1. SiI adsorbed on Si-terminated Mo3Si(110): optB88-vdW//rev-vdW-DF2 (remark: the same calculation in rev-vdW-DF2 missed its lab check) formation energy (against SiH4(g), HI(g) and H2(g)) -1.51 eV